Simulation summary

PBEsol+DMFT gives a neutral Te-on-Pb antisite defect (TePb) in Mn₃O₁₄P₂Pb₃Te (P321, #150) (46-atom cell) (remark: not the ground state) a largest lasting moment of a d shell in the paramagnet of 4.844 μB and a largest instantaneous moment of a d shell of 4.860 μB.
PBEsol+DMFT predicts that F₂TlV(112̄0) surface (R3̄m, #166) (8.2 Å film) has a largest lasting moment of a d shell in the paramagnet of 2.984 μB and a largest instantaneous moment of a d shell of 3.016 μB.
PBEsol+DMFT gives Co₂Fe₂Ga₂NbTa (P4̄m2, #115) a largest lasting moment of a d shell in the paramagnet of 0.575 μB, a largest instantaneous moment of a d shell of 1.758 μB and a mass enhancement of the quasiparticles of 1.853.
PBEsol+DMFT gives S₈VZr₃ (R3̄m, #166) a largest lasting moment of a d shell in the paramagnet of 1.031 μB, a largest instantaneous moment of a d shell of 1.895 μB and a mass enhancement of the quasiparticles of 1.866.
PBEsol+DMFT gives C₈MoSi₆W (Amm2, #38) a largest lasting moment of a d shell in the paramagnet of 1.125 μB and a largest instantaneous moment of a d shell of 2.010 μB.
PBEsol+DMFT predicts that a Fe dopant on a Pd site (FePd) (next to 4 Mn and 8 Pt) in MnPd₃Pt₄ (C2/m, #12) (1 in 12) has a largest lasting moment of a d shell in the paramagnet of 3.823 μB and a largest instantaneous moment of a d shell of 3.948 μB.
PBEsol+DMFT predicts that B₄Co₅Ni₃ (Amm2, #38) has a largest lasting moment of a d shell in the paramagnet of 0.430 μB, a largest instantaneous moment of a d shell of 1.480 μB and a mass enhancement of the quasiparticles of 1.680.
PBEsol+DMFT gives Al₆CuTi (Cmmm, #65) a largest lasting moment of a d shell in the paramagnet of 0.163 μB and a largest instantaneous moment of a d shell of 1.680 μB.
PBEsol+DMFT gives an Ag dopant on an Al site (AgAl) in D03 triiron aluminide (1 in 8) a largest lasting moment of a d shell in the paramagnet of 2.235 μB and a largest instantaneous moment of a d shell of 2.555 μB.
PBEsol+DMFT predicts that Fe₃Hf₂Pt (P6₃/mmc, #194) has a largest lasting moment of a d shell in the paramagnet of 0.752 μB and a largest instantaneous moment of a d shell of 1.958 μB.
PBEsol+DMFT gives a neutral Fe-on-Ir antisite defect (FeIr) in Fe₃Ir (Fm3̄m, #225) (32-atom cell) a largest lasting moment of a d shell in the paramagnet of 2.439 μB and a largest instantaneous moment of a d shell of 2.707 μB.
PBEsol+DMFT predicts that a film with its surfaces parallel to the (110) planes of AuFe₂Pt (about 8 Å thick, with Ag for the outermost Au) has a largest lasting moment of a d shell in the paramagnet of 2.855 μB and a largest instantaneous moment of a d shell of 2.960 μB.
PBEsol+DMFT gives a Mo dopant on a Cr site (MoCr) in CrRh₇ (Fm3̄m, #225) (1 in 4) a largest lasting moment of a d shell in the paramagnet of 2.784 μB and a largest instantaneous moment of a d shell of 3.268 μB.
PBEsol+DMFT gives L21 Co₂FeGe a largest lasting moment of a d shell in the paramagnet of 2.573 μB and a largest instantaneous moment of a d shell of 2.760 μB.
PBEsol+DMFT gives InLu₂Ni₂ (P4/mbm, #127) a largest lasting moment of a d shell in the paramagnet of 0.053 μB, a largest instantaneous moment of a d shell of 0.991 μB and a mass enhancement of the quasiparticles of 1.128.
PBEsol+DMFT gives a neutral Cr vacancy (VCr) (14-fold site) in Cr₃N₄Nb₄W (Amm2, #38) (24-atom cell) a largest lasting moment of a d shell in the paramagnet of 0.303 μB and a largest instantaneous moment of a d shell of 1.962 μB.
PBEsol+DMFT predicts that a C dopant on a N site (CN) in CdCo₃N (Pm3̄m, #221) (1 in 7) has a largest lasting moment of a d shell in the paramagnet of 0.781 μB and a largest instantaneous moment of a d shell of 1.550 μB.
PBEsol+DMFT gives MnFe2Ni3 (Amm2) a largest lasting moment of a d shell in the paramagnet of 2.592 μB and a largest instantaneous moment of a d shell of 3.070 μB.
PBEsol+DMFT gives Fe₃Si₄ (C2/m, #12) a largest lasting moment of a d shell in the paramagnet of 0.980 μB, a largest instantaneous moment of a d shell of 1.869 μB and a mass enhancement of the quasiparticles of 1.946.
PBEsol+DMFT predicts that the (11-20) surface of Nb2V2CN3 (P3m1) (5.8 Å film) has a largest lasting moment of a d shell in the paramagnet of 1.552 μB and a largest instantaneous moment of a d shell of 2.262 μB.
PBEsol+DMFT gives a Co dopant on a Mn site (CoMn) in L12 MnPt₃ (11.1% Co) a largest lasting moment of a d shell in the paramagnet of 3.892 μB and a largest instantaneous moment of a d shell of 4.007 μB.
PBEsol+DMFT gives Co₃GeY₂ (P6₃/mmc, #194) a largest lasting moment of a d shell in the paramagnet of 0.318 μB, a largest instantaneous moment of a d shell of 1.476 μB and a mass enhancement of the quasiparticles of 1.510.
PBEsol+DMFT gives MgMnRh₂ (P4/mmm, #123) a largest lasting moment of a d shell in the paramagnet of 3.694 μB and a largest instantaneous moment of a d shell of 3.845 μB.
PBEsol+DMFT gives Mn substituting for Fe in Ba2FeTaO6 (Fm-3m) (1 in 4) (remark: not the ground state) a largest lasting moment of a d shell in the paramagnet of 4.721 μB and a largest instantaneous moment of a d shell of 4.747 μB.
PBEsol+DMFT predicts that Mo₃S₆Se₂V (Cm, #8) has a largest lasting moment of a d shell in the paramagnet of 0.258 μB and a largest instantaneous moment of a d shell of 1.793 μB.
PBEsol+DMFT gives CoPt₃ (Pm3̄m, #221) a largest lasting moment of a d shell in the paramagnet of 1.663 μB and a largest instantaneous moment of a d shell of 1.948 μB.
PBEsol+DMFT predicts that CuHf₂Pd(110) surface (P4/mmm, #123) (4.6 Å film) has a largest lasting moment of a d shell in the paramagnet of 0.032 μB, a largest instantaneous moment of a d shell of 0.835 μB and a mass enhancement of the quasiparticles of 1.004.
PBEsol+DMFT predicts that melilite CoGe₂O₇Sr₂ has a largest lasting moment of a d shell in the paramagnet of 2.859 μB and a largest instantaneous moment of a d shell of 2.884 μB.
PBEsol+DMFT gives a Ge dopant on a Ni site (GeNi) (site 2 of 2) in Ni₂O₆SbSc (R3, #146) (1 in 8) a largest lasting moment of a d shell in the paramagnet of 1.891 μB and a largest instantaneous moment of a d shell of 1.925 μB.
PBEsol+DMFT predicts that a neutral Pt vacancy in FeIr6Pt (P4/mmm) (32-atom cell) has a largest lasting moment of a d shell in the paramagnet of 1.266 μB and a largest instantaneous moment of a d shell of 2.203 μB.
PBEsol+DMFT predicts that SeSn₂TaTe₇V (Pm, #6) has a largest lasting moment of a d shell in the paramagnet of 0.817 μB, a largest instantaneous moment of a d shell of 2.070 μB and a mass enhancement of the quasiparticles of 1.300.
PBEsol+DMFT gives a Sb dopant on a vanadium site (Sb_V) in D022 Pt₃V (I4/mmm, #139) (1 in 8) a largest lasting moment of a d shell in the paramagnet of 0.783 μB and a largest instantaneous moment of a d shell of 2.030 μB.